Simulation summary

* monoclinic zirconium dioxide, carbon interstitial defect (C_i): HSE (remark: a lower state may be missing; the host's gap may be too narrow; this method missed its lab check) trap level Et − Ev (4+/2+) 2.44 eV, trap depth Ec − Et (4+/2+) 2.83 eV, trap level Et − Ev (2+/0) 3.68 eV, trap depth Ec − Et (2+/0) 1.58 eV